Computed values

When a surface Ni atom (bonded to 4 Si, and to C and Zn of the adsorbate; 0.3 Å above the adsorbate-free surface's top heavy atom) beside intact adsorbed ZnMe2 on bare NiSi(010), in the setting Pnma, whose b is the shortest axis (coverage 0.89 per nm²) is calculated with RPBE ΔSCF on r2SCAN+rVV10 geometries (remark: its lab check passed, but had no case like this; the thin slab distorts; the surface is metastable, as it has a lower form; at best metastable, as a reacted form is lower), the Ni 2p3/2 binding energy shift relative to the substrate peak is -0.84 eV.